Simulation summary

When the Σ3 (111) symmetric tilt grain boundary about the [1-10] axis in CsCl-type NiAl, with Cu substituting for Ni (boundary loaded with 1.76 solute atoms per nm²) is calculated with PBEsol + Landauer transport (remark: the same calculation in r2SCAN missed its lab check on pure metals' clean boundaries; may not be converged), the change in specific resistance relative to the clean grain boundary is 0.013 fΩ m², the resistance-area product is 0.692 fΩ m², the mean electron reflectivity is 42.9 % and the Landauer conductance per unit area is 0.6193 ×10¹⁵ S/m².
When tungsten in the core of the Σ = 19 (116)[1-10] symmetric tilt CSL boundary in bcc molybdenum (sitting substitutionally on Mo positions, solute excess counted as 3.27 solute atoms per nm²) is calculated with r2SCAN + Landauer transport (remark: this method missed its lab check on pure metals' clean boundaries; the solute hardly binds there; the solute's site lies off the boundary plane; may not be converged), the change in specific resistance relative to the clean grain boundary is 0.010 fΩ m², the resistance-area product is 0.861 fΩ m², the mean electron reflectivity is 51.6 % and the Landauer conductance per unit area is 0.5993 ×10¹⁵ S/m².
We ran LAK + Landauer transport on H solute at the (11-21)[1-100] STGB in hcp Ru (interstitial site, solute coverage 1.19 atoms/nm²) (remark: the same calculation in r2SCAN missed its lab check on pure metals' clean boundaries; the solute hardly binds there; the solute's site lies off the boundary plane; may not be converged) and found that its change in specific resistance relative to the clean grain boundary is 0.010 fΩ m², its resistance-area product is 0.408 fΩ m², its mean electron reflectivity is 39.1 % and its Landauer conductance per unit area is 0.9566 ×10¹⁵ S/m².
We ran LDA + Landauer transport on the Σ3 (111) symmetric tilt grain boundary about the [1-10] axis in CsCl-type RuAl, with Co substituting for Al (boundary loaded with 3.24 solute atoms per nm²) (remark: the same calculation in r2SCAN missed its lab check on pure metals' clean boundaries; what a magnetic solute adds depends strongly on the functional; the functionals differ on the solute's moment; may not be converged) and found that its change in specific resistance relative to the clean grain boundary is 0.4 fΩ m², its resistance-area product is 1.89 fΩ m², its mean electron reflectivity is 72.3 % and its Landauer conductance per unit area is 0.3833 ×10¹⁵ S/m².
We ran PBEsol + Landauer transport on O at the Σ13 (431)[-111] symmetric tilt grain boundary in fcc Cu (substituting for Cu, 1.02 solute atoms per nm²) (remark: the same calculation in r2SCAN missed its lab check on pure metals' clean boundaries; may not be converged) and found that its change in specific resistance relative to the clean grain boundary is 0.139 fΩ m², its resistance-area product is 0.280 fΩ m², its mean electron reflectivity is 24.5 % and its Landauer conductance per unit area is 0.8751 ×10¹⁵ S/m².
We ran LAK + Landauer transport on Ti at the Σ3 (111)[1-10] symmetric tilt grain boundary (coherent twin) in fcc Rh (substituting for Rh, 3.2 solute atoms per nm²) (remark: the same calculation in r2SCAN missed its lab check on pure metals' clean boundaries; may not be converged) and found that its change in specific resistance relative to the clean grain boundary is 0.183 fΩ m², its resistance-area product is 0.250 fΩ m², its mean electron reflectivity is 35.9 % and its Landauer conductance per unit area is 1.434 ×10¹⁵ S/m².
We ran PBEsol + Landauer transport on nickel substituted on the Cu sublattice at the symmetric (101)[010] tilt grain boundary in θ-CuAl2 (boundary loaded with 4.34 solute atoms per nm²) (remark: the same calculation in r2SCAN missed its lab check on pure metals' clean boundaries; a lower structure of the clean boundary exists; may not be converged) and found that its change in specific resistance relative to the clean grain boundary is 0.071 fΩ m², its resistance-area product is 0.709 fΩ m², its mean electron reflectivity is 41.8 % and its Landauer conductance per unit area is 0.5892 ×10¹⁵ S/m².